Computed values

compound & space group & method & result \\
\hline
ZrNBr & I$\bar{4}$m2 & r2SCAN+rVV10 & lowest optic-mode frequency ω$_{opt}$,min 26 1/cm; highest zone-centre phonon wavenumber with the longitudinal-optical (LO) correction 678 1/cm \\
Sr$_{2}$SnI$_{6}$ & R$\bar{3}$m & r2SCAN+rVV10 & lowest optic-mode frequency ω$_{opt}$,min 15 1/cm; maximum phonon frequency ω$_{max}$ 163 1/cm \\
Bi(BF$_{4}$)F$_{2}$ & P1 & r2SCAN+rVV10 & lowest optic-mode frequency ω$_{opt}$,min 74 1/cm; highest zone-centre phonon wavenumber with the longitudinal-optical (LO) correction 1201 1/cm; total width of the hyperbolic bands 545 1/cm; lowest polar transverse optical phonon frequency ω$_{TO}$ 74 1/cm \\
ZnThN$_{2}$ & Cmc2$_{1}$ & r2SCAN+rVV10 & lowest optic-mode frequency ω$_{opt}$,min 71 1/cm; highest zone-centre phonon wavenumber with the longitudinal-optical (LO) correction 687 1/cm; total width of the hyperbolic bands 265 1/cm \\
MgBe$_{2}$Cl$_{6}$ & P2$_{1}$/c & r2SCAN+rVV10 & lowest optic-mode frequency ω$_{opt}$,min 4 1/cm; highest zone-centre phonon wavenumber with the longitudinal-optical (LO) correction 698 1/cm; total width of the hyperbolic bands 238 1/cm; lowest polar transverse optical phonon frequency ω$_{TO}$ 217 1/cm \\
Y$_{2}$O$_{2}$(CN$_{2}$) & P$\bar{3}$m1 & r2SCAN+rVV10 & lowest optic-mode frequency ω$_{opt}$,min 120 1/cm; highest zone-centre phonon wavenumber with the longitudinal-optical (LO) correction 2229 1/cm; total width of the hyperbolic bands 243 1/cm \\
PdSnS & P2$_{1}$3 & r2SCAN+rVV10 & lowest optic-mode frequency ω$_{opt}$,min 86 1/cm; highest zone-centre phonon wavenumber with the longitudinal-optical (LO) correction 300 1/cm \\
ZrCl4 & Cmmm & r2SCAN+rVV10 & lowest optic-mode frequency ω$_{opt}$,min 17 1/cm; highest zone-centre phonon wavenumber with the longitudinal-optical (LO) correction 433 1/cm \\
TaO2(ClO2) & P321 & r2SCAN+rVV10 & lowest optic-mode frequency ω$_{opt}$,min -31 1/cm; highest zone-centre phonon wavenumber with the longitudinal-optical (LO) correction 947 1/cm \\
KAlBr4 & I41/a & r2SCAN+rVV10 & lowest optic-mode frequency ω$_{opt}$,min 28 1/cm; highest zone-centre phonon wavenumber with the longitudinal-optical (LO) correction 425 1/cm; total width of the hyperbolic bands 95 1/cm \\
NaZnP & P6$_{3}$/mmc & r2SCAN+rVV10 & lowest optic-mode frequency ω$_{opt}$,min 68 1/cm; highest zone-centre phonon wavenumber with the longitudinal-optical (LO) correction 395 1/cm; vibrational frequency of sodium moving in phase with its own copies 153 1/cm \\
Cs3BiBr6 & C2/c & r2SCAN+rVV10 & lowest optic-mode frequency ω$_{opt}$,min -12 1/cm; maximum phonon frequency ω$_{max}$ 171 1/cm \\
NaInTe$_{2}$ & I4/mcm & r2SCAN+rVV10 & lowest optic-mode frequency ω$_{opt}$,min 48 1/cm; highest zone-centre phonon wavenumber with the longitudinal-optical (LO) correction 194 1/cm; vibrational frequency of sodium moving in phase with its own copies 87 1/cm \\
CaMg$_{5}$Sb$_{4}$ & P$\bar{3}$m1 & r2SCAN+rVV10 & lowest optic-mode frequency ω$_{opt}$,min 46 1/cm; highest zone-centre phonon wavenumber with the longitudinal-optical (LO) correction 268 1/cm; vibrational frequency of calcium moving in phase with its own copies 158 1/cm \\
CaTaVO6 & Cm & r2SCAN+rVV10 & lowest optic-mode frequency ω$_{opt}$,min -87 1/cm; highest zone-centre phonon wavenumber with the longitudinal-optical (LO) correction 953 1/cm \\
orthorhombic BaCl2 & Pnma & r2SCAN+rVV10 & lowest optic-mode frequency ω$_{opt}$,min 39 1/cm; maximum phonon frequency ω$_{max}$ 240 1/cm \\
CdZrF6 & R-3 & r2SCAN+rVV10 & lowest optic-mode frequency ω$_{opt}$,min 89 1/cm; highest zone-centre phonon wavenumber with the longitudinal-optical (LO) correction 633 1/cm \\
CsHfOF$_{3}$ & Pmmm & r2SCAN+rVV10 & lowest optic-mode frequency ω$_{opt}$,min -68 1/cm; highest zone-centre phonon wavenumber with the longitudinal-optical (LO) correction 784 1/cm \\
BiSeBr & Pnma & r2SCAN+rVV10 & lowest optic-mode frequency ω$_{opt}$,min 23 1/cm; highest zone-centre phonon wavenumber with the longitudinal-optical (LO) correction 188 1/cm \\
Na$_{3}$BN$_{2}$ & C2/m & r2SCAN+rVV10 & lowest optic-mode frequency ω$_{opt}$,min 79 1/cm; highest zone-centre phonon wavenumber with the longitudinal-optical (LO) correction 1758 1/cm; total width of the hyperbolic bands 252 1/cm \\
PbICl & P$\bar{6}$2m & r2SCAN+rVV10 & lowest optic-mode frequency ω$_{opt}$,min -12 1/cm; highest zone-centre phonon wavenumber with the longitudinal-optical (LO) correction 194 1/cm \\
TlBiTe2 & R-3m & r2SCAN+rVV10 & lowest optic-mode frequency ω$_{opt}$,min 46 1/cm; highest zone-centre phonon wavenumber with the longitudinal-optical (LO) correction 130 1/cm \\
cubic CaZrF6 & Fm-3m & r2SCAN+rVV10 & lowest optic-mode frequency ω$_{opt}$,min -22 1/cm; highest zone-centre phonon wavenumber with the longitudinal-optical (LO) correction 635 1/cm \\
CsPd2Se3 & R-3m & r2SCAN+rVV10 & lowest optic-mode frequency ω$_{opt}$,min 42 1/cm; highest zone-centre phonon wavenumber with the longitudinal-optical (LO) correction 249 1/cm \\